[GGA-PBE] fluorite-type LaH2, (001) in-plane biaxial strain of -1%: density of states within about 0.2 eV of the Fermi level = 0.321 states/eV per atom, mean Fermi velocity = 5.049 10⁵ m/s, energy relative to the unstrained cell = 0.834 meV/atom, mean in-plane stress, positive in tension = -0.871 GPa
[GGA-PBEsol] CaBr2 (Fm-3m): density = 3.795 g/cm³, mean distance to the nearest neighbour = 3.051 Å, lattice constant a = 7.047 Å, mean distance from the Br site to its 4 nearest neighbours = 3.051 Å; vs observed: CaBr2 (orthorhombic, Pnnm): density = 3.353 g/cm³ (298 K)
[revPBE] hexagonal HfNbN2 (P-6m2): volume = 11 Å³/atom
[MACE-MPA-0 (machine-learned potential)] NiAs-type TiAs (P63/mmc): volume = 18 Å³/atom